DFT results

cubic Mg3CdO4 in #221, biaxial ε∥ = +1%, (001) plane by PBEsol -> elastic strain energy 1.638 meV atom⁻¹, mean in-plane stress σ∥ (positive = tensile) 2.615 GPa
trigonal SrBi2O6 in #162, ε_[0001] = -1.5%, uniaxial by MACE-MPA-0 (machine-learned potential) -> elastic strain energy 0.676 meV atom⁻¹, σ_uniaxial (tensile > 0) -0.849 GPa
Sc5In2N7 in I4/mmm, +1.5% uniaxial strain along [001] by PET-OMat-S (machine-learned potential) -> elastic strain energy 1.828 meV atom⁻¹, σ_uniaxial (tensile > 0) 3.253 GPa
trigonal SnGe7Si4 in #156, biaxial ε∥ = +2%, (0001) plane by PET-MAD-S 1.6 (machine-learned potential) -> elastic strain energy 8.674 meV atom⁻¹, mean in-plane stress σ∥ (positive = tensile) 2.952 GPa
orthorhombic La2Ti2O7 in #36, shear strain of +3% between the [001] and [100] directions by PBE -> elastic strain energy 3.706 meV atom⁻¹, shear stress σs 3.062 GPa
rhombohedral ZrSn3S8 in #166, biaxial ε∥ = -1.5%, (0001) plane by PBEsol -> elastic strain energy 3.607 meV atom⁻¹, mean in-plane stress σ∥ (positive = tensile) -1.511 GPa
trigonal LaYO3 in #164, biaxial ε∥ = +1.5%, (0001) plane by PET-OMat-S (machine-learned potential) -> elastic strain energy 4.799 meV atom⁻¹, mean in-plane stress σ∥ (positive = tensile) 3.270 GPa
orthorhombic HfSiO4 in #65, ε_[001] = -1.5%, uniaxial by PBE -> elastic strain energy 2.715 meV atom⁻¹, σ_uniaxial (tensile > 0) -5.603 GPa
orthorhombic Sb2Te3 in #62, biaxial ε∥ = +1%, (100) plane by PBE+D3(BJ) -> elastic strain energy 1.246 meV atom⁻¹, mean in-plane stress σ∥ (positive = tensile) 0.635 GPa
orthorhombic Sr2SnS4 in #40, biaxial ε∥ = -1.2%, (010) plane by PBEsol -> elastic strain energy 2.200 meV atom⁻¹, mean in-plane stress σ∥ (positive = tensile) -1.079 GPa
2H-SiGe, uniaxially strained by +2.4% along [11-20], zero transverse strain by r2SCAN -> elastic strain energy 6.476 meV atom⁻¹, σ_uniaxial (tensile > 0) 4.016 GPa
wurtzite ZnO in P63mc, +2% uniaxial strain along [0001] by PBE -> elastic strain energy 2.138 meV atom⁻¹, σ_uniaxial (tensile > 0) 3.002 GPa
rhombohedral Mn2Co4GeSb in #166, biaxial ε∥ = -3%, (0001) plane by PET-OMat-S (machine-learned potential) -> elastic strain energy 26.74 meV atom⁻¹, mean in-plane stress σ∥ (positive = tensile) -11.62 GPa
δ-GaSe, biaxial ε∥ = +1.2%, (0001) plane by PBE+D3(BJ) -> elastic strain energy 2.373 meV atom⁻¹, mean in-plane stress σ∥ (positive = tensile) 1.265 GPa
C16 Zr2Ni in I4/mcm, +3% biaxial strain in the (001) plane by PET-OMAD-S (machine-learned potential) -> elastic strain energy 16.86 meV atom⁻¹, mean in-plane stress σ∥ (positive = tensile) 5.019 GPa
tetragonal SnGeSe4 in #82, under biaxial strain of +1.5% in the (001) plane, other dimensions fixed by PET-OMat-S+D3(BJ) (machine-learned potential) (remark: doubtful: it relaxed to a cell whose proportions differ from the given one's by over 8%) -> elastic strain energy 1.358 meV atom⁻¹, mean in-plane stress σ∥ (positive = tensile) 0.506 GPa
orthorhombic MnCoNi2 in #47, uniaxially strained by -4.5% along [001], zero transverse strain by PBE (remark: doubtful) -> elastic strain energy 26.53 meV atom⁻¹
tetragonal Ba2SnTiO6 in #123, under biaxial strain of -3% in the (001) plane, other dimensions fixed by rigid-ion Morse (force field) -> elastic strain energy 29.98 meV atom⁻¹, mean in-plane stress σ∥ (positive = tensile) -12.96 GPa
cubic Fe7Ni in #229, biaxial ε∥ = -0.8%, (111) plane by CHGNet 0.3.0 (machine-learned potential) -> elastic strain energy 0.957 meV atom⁻¹, mean in-plane stress σ∥ (positive = tensile) -1.676 GPa
orthorhombic SnGeO4 in #65, ε_[001] = +1%, uniaxial by rigid-ion Morse (force field) -> elastic strain energy 1.199 meV atom⁻¹, σ_uniaxial (tensile > 0) 3.592 GPa
monoclinic SbP4TaO10 in #7, under biaxial strain of -1.5% in the (010) plane, other dimensions fixed by MACE-MPA-0 (machine-learned potential) -> elastic strain energy 2.019 meV atom⁻¹, mean in-plane stress σ∥ (positive = tensile) -1.450 GPa
Ge3Si3N8 in Cc, +4.5% shear strain between [010] and [001] by PET-MAD-S 1.6 (machine-learned potential) -> elastic strain energy 7.718 meV atom⁻¹, shear stress σs 4.838 GPa
Sr2ZrHfO6 in I4/m, +3% biaxial strain in the (110) plane, other dimensions held by PBEsol -> elastic strain energy 29.13 meV atom⁻¹, mean in-plane stress σ∥ (positive = tensile) 10.84 GPa
Fe7Co in Im-3m, +2.4% biaxial strain in the (001) plane by PBEsol (remark: doubtful) -> elastic strain energy 12.02 meV atom⁻¹
hexagonal InCuGa2O4 in #187, shear strain of +1.12% between the [0001] and [11-20] directions by PBE+U -> elastic strain energy 0.131 meV atom⁻¹, shear stress σs 0.288 GPa
WMoS4 in P-6m2, +2% biaxial strain in the (0001) plane, other dimensions held by LDA -> elastic strain energy 12.14 meV atom⁻¹, mean in-plane stress σ∥ (positive = tensile) 5.798 GPa
cubic Cs2PdF6 in #225, ε_[111] = -1%, uniaxial by PBEsol -> elastic strain energy 0.239 meV atom⁻¹, σ_uniaxial (tensile > 0) -0.199 GPa
hexagonal Cu3Sn in #194, ε_[1-100] = +3%, uniaxial by r2SCAN (remark: doubtful: the k-mesh, or the interpolation on it, may be too coarse) -> elastic strain energy 2.585 meV atom⁻¹
monoclinic Mg3MnO4 in #12, ε_[001] = -1.5%, uniaxial by PET-OMat-S (machine-learned potential) -> elastic strain energy 1.750 meV atom⁻¹, σ_uniaxial (tensile > 0) -3.755 GPa
orthorhombic ZrO2 in #29, ε_[001] = +1.5%, uniaxial by rigid-ion Morse (force field) -> elastic strain energy 3.413 meV atom⁻¹, σ_uniaxial (tensile > 0) 6.391 GPa
monoclinic CoNiAl2 in #4, ε_[100] = -2%, uniaxial by EAM (force field) -> elastic strain energy 2.235 meV atom⁻¹, σ_uniaxial (tensile > 0) -3.979 GPa
orthorhombic Hf2WTaO8 in #65, biaxial ε∥ = -2%, (001) plane by LDA -> elastic strain energy 10.85 meV atom⁻¹, mean in-plane stress σ∥ (positive = tensile) -7.069 GPa